1. rutile MgF2 (P42/mnm), Fe on Mg's site: DD-RSH-CAM distance from the Fe atom to its nearest neighbour, F (charge -1) 2.15 Å, displacement of the Fe atom from the lattice site (charge -1) 0.00 Å